DFT results

Q: What does HSE06 give for Na3Sr2CaAsSb2 [Amm2]?
A: The volume is 29.4 Å³ per atom.

Task: estimate the rVV10 result for VTiMo2Te8 (vanadium titanium molybdenum telluride) [Pmm2].
Answer: volume 26.8 Å³ per atom